DFT results

| Compound | Space group | Method | Electrical resistivity at 300 K [micro-ohm cm] |
|---|---|---|---|
| B2 ScIr | Pm-3m | r2SCAN | 3.2 |
| HfNbC2 | R-3m | r2SCAN | 21.2 |
| W5Mo7 | P2/m | r2SCAN | 5.8 |
| TiNbB4 | Immm | PBEsol | 5.4 |
| Ca2PtAg | P2_1/m | r2SCAN | 10.9 |
| ScZr2N2 | Immm | PBEsol | 27.9 |
| MgB | R-3m | r2SCAN | 5.8 |
| LiNi6Si4 | P-6m2 | r2SCAN | 26.1 |
| Ta2Mo2C3 | C2/m | r2SCAN | 47.3 |
| Ti2InN MAX phase | - | PBEsol | 31.5 |
| PrSn2 | Cmmm | r2SCAN | 30.3 |
| SrPd2Ge2 | I4/mmm | PBEsol | 29.6 |
| AlHf4N3 | P6_3/mmc | r2SCAN | 48.8 |
| La3HgO2 | Immm | r2SCAN | 54.8 |
| Y3InN2 | P6_3/mmc | PBEsol | 27.1 |
| Pr2Au3In5 | Cmc21 | r2SCAN | 65.4 |
| Ti3WMo2B4 | Amm2 | r2SCAN | 12.0 |
| Li2Ni3Zn4 | P-3m1 | r2SCAN | 7.9 |
| Sr2PdCu | P21/m | r2SCAN | 13.4 |
| Pt3ZnB | R-3m | r2SCAN | 35.4 |
| Sc4GeS2 | I4/mmm | PBEsol | 34.6 |
| Y2Rh9B6 | P6/mmm | r2SCAN | 11.7 |
| TiV2C3 | P-3m1 | PBEsol | 37.1 |
| Sc3CO2 | Immm | PBEsol | 12.3 |